First-principles data

At the r2SCAN level, A15 IrV3 ([001]–[110] shear strain: +0.75%) shows a nearest-neighbor distance averaged over all atoms of 2.447 Å, a shortest Ir nearest-neighbour distance of 2.653 Å and a longest Ir bond length in the first coordination shell of 2.664 Å.
According to r2SCAN, tetragonal SnSi2 (I-4m2) ((001) in-plane biaxial strain of +2%, no out-of-plane cell relaxation) has a nearest-neighbor distance averaged over all atoms of 2.528 Å, a shortest Si nearest-neighbour distance of 2.456 Å and a longest Si bond length in the first coordination shell of 2.609 Å.
According to r2SCAN, orthorhombic MgPb4Se4Te (Imm2) (keeping the Hg4MgSe4Te lattice) has a nearest-neighbor distance averaged over all atoms of 2.650 Å and a mean bond length between the Pb site and its 4 nearest neighbours of 2.760 Å.
According to r2SCAN, tetragonal iron thiogallate (FeGa2S4) (P-42m) (keeping the FeGa2Se4 lattice) has a nearest-neighbor distance averaged over all atoms of 2.370 Å and a mean bond length between the S site and its 3 nearest neighbours of 2.380 Å.
According to r2SCAN, wurtzite indium(III) nitride (P6_3mc) ([1-100]–[11-20] shear strain: +1.8%) has a nearest-neighbor distance averaged over all atoms of 2.162 Å, a shortest N nearest-neighbour distance of 2.162 Å and a longest N bond length in the first coordination shell of 2.173 Å.
According to r2SCAN, orthorhombic Th2NiMgN4 (Pmm2) ([001]–[100] shear strain: +4.5%) has a nearest-neighbor distance averaged over all atoms of 2.178 Å, a shortest Th nearest-neighbour distance of 2.283 Å and a longest Th bond length in the first coordination shell of 2.914 Å.
At the r2SCAN level, orthorhombic TiYB4 (Immm) (keeping the YZrB4 lattice) shows a nearest-neighbor distance averaged over all atoms of 2.107 Å and a mean bond length between the Ti site and its 12 nearest neighbours of 2.623 Å.
According to r2SCAN, tetragonal Zr3SiO8 (I-42m) (keeping the Zr3GeO8 lattice) has a nearest-neighbor distance averaged over all atoms of 1.898 Å and a mean bond length between the Si site and its 4 nearest neighbours of 1.669 Å.
According to r2SCAN, monoclinic In2CdGeSbAs3 (Cm) ([010] axis strained by +1.5%, remaining dimensions unchanged) has a nearest-neighbor distance averaged over all atoms of 2.561 Å, a shortest Sb nearest-neighbour distance of 2.636 Å and a longest Sb bond length in the first coordination shell of 2.815 Å.
According to r2SCAN, trigonal ordered Mg0.125Zn0.875S0.75Se0.25 (P3m1) (keeping the CdZn7S6Se2 lattice) has a nearest-neighbor distance averaged over all atoms of 2.365 Å and a mean bond length between the Mg site and its 4 nearest neighbours of 2.429 Å.
According to r2SCAN, cubic MgCaK2F6 (Fm-3m) (keeping the Rb2CaMgF6 lattice) has a nearest-neighbor distance averaged over all atoms of 2.226 Å and a mean bond length between the K site and its 12 nearest neighbours of 3.001 Å.
According to r2SCAN, triclinic SrBaB2Se5 (P1) (keeping the BaSrB2S5 lattice) has a nearest-neighbor distance averaged over all atoms of 2.171 Å and a mean first-shell distance at the Se site of 1.939 Å.